DFT results

Formula  Symmetry  Method  Optical absorption edge at 1 μm⁻¹ (direct transitions only) [eV]  Theoretical onset energy in excess of the band gap E_g [eV]  Optical absorption edge at 10 μm⁻¹ (direct transitions only) [eV]  α_direct at λ = 589 nm [per μm]  Ideal solar cell efficiency for a 0.5 μm thick absorber with direct absorption only [%]
Na2H2Te  C2/c  r2SCAN shifted to the HSE06 gap  3.86  0.17  3.97  0.00  0.2